DFT results

monoclinic HfTi₂O₆ in C2/m, No. 12 was studied in DFT-r2SCAN, where its average volume per atom equals 12.3 Å3/atom.